Simulation summary

AgIn, (100) film, about 13 Å thick (on the ordered crystal's own axes), with Bi for the outermost In; GGA-PBEsol; workfunction 4.2 eV
La5Rh2Ge (space group Fmmm), Ge_Rh^{×} defect, 32-atom cell, from the pure elements; PET-OMat-S (machine-learned potential); ΔEf -0.2 eV
YHfZn6 (space group P-6m2); GGA-PBEsol; average volume per atom 16 Å3/atom
CdHg2Zn2Se5 (space group Imm2); PET-OMAD-S (machine-learned potential); K0 55 GPa
TaW3S2Se6 (space group Pm), neutral W-on-Se antisite (site 5 of 6), 24-atom cell, from the pure elements; r²SCAN (remark: doubtful: it includes the strain energy of another functional's geometry); ΔEf 5.6 eV
ScNi6Ge4 (space group P-6m2), In_Ge defect (9-fold site), 1 in 12; r²SCAN; ΔE_sub 1.4 eV
InGa2BP4 (space group Pm); LDA (remark: doubtful: it includes the strain energy of another functional's geometry); Ga3BP4–In3BP4 mixing energy (Pmm2 endmembers as reference) 17.64 meV/atom
Mg2Zn3SSe4 (space group R3m), (11-20) surface, 8.0 Å film; PET-OMat-S (machine-learned potential); specific surface energy 0.3 J/m2
Pt5Ni7 (space group C2/m), (001) surface, 5.5 Å film; HISS (remark: doubtful: it includes the strain energy of another functional's geometry); specific surface energy 1.8 J/m2
hexagonal Mg3BN3, Se_B defect, 1 in 8; r²SCAN+rVV10; total magnetic moment per cell 1 μB; maximum spin magnetic moment on a single atom 0.191 μB
Ta11TiSn2Pb2 (space group C2); r²SCAN; mean Ti–neighbor distance (14 nearest neighbors) 3.097 Å; mean Ta–neighbor distance (14 nearest neighbors) 3.090 Å
FeCo3Ga2 (space group P4/mmm); GGA-PBEsol; magnetic moment 0.9 μ_B/atom
Ba2InGa7 (space group P-4m2), neutral Ga vacancy (site 2 of 5), 30-atom cell, from the pure elements; HSE (remark: doubtful: it includes the strain energy of another functional's geometry); ΔEf 0.8 eV
La2Ru2Al (space group Immm), (100) surface, 6.0 Å film; r²SCAN; workfunction 3.0 eV
HfSeTe (space group Pm), Sb_Se defect (site 2 of 4), 1 in 8; HSE06+D3(BJ); density of states within about 0.4 eV of the Fermi energy 0.153 states/eV per atom
YAgPb2S4 (space group P2/m); GGA-PBEsol; elastic-constant Debye temperature TD 235.8 K
RuRh4Al5 (space group P4/mmm), Ag substituting for Ru, 1 in 4; HSE; ΔE_sub 2.0 eV
SnGe4Se4Te (space group R3m), (11-20) surface, 4.0 Å film; PET-MAD-S 1.6 (machine-learned potential); specific surface energy 0.2 J/m2
Ca2Al3Se6 (space group C2/m); GGA-PBEsol; K0 54 GPa
Ti4In2C (space group I4_1/amd), (001) surface, 19.1 Å film; LDA; workfunction 4.2 eV
W2Ir9Pd (space group P4/mmm), Cu substituting for Pd, 1 in 4; GGA-PBEsol; density of states within about 0.4 eV of the Fermi energy 0.654 states/eV per atom
Zr12AlGaO2 (space group R-3); SevenNet-0 (machine-learned potential); average volume per atom 20 Å3/atom
CaMg3 (space group P6_3/mmc), (10-11) surface, 11.8 Å film; LDA; workfunction 3.6 eV
AgZnGaS3 (space group Cm), P_S defect (next to 1 Ag, 1 Ga and 2 Zn), 1 in 18; HSE (remark: doubtful: the k-mesh, or the interpolation on it, may be too coarse); calculated largest eigenvalue gap in the neighborhood of the Fermi level 1.786 eV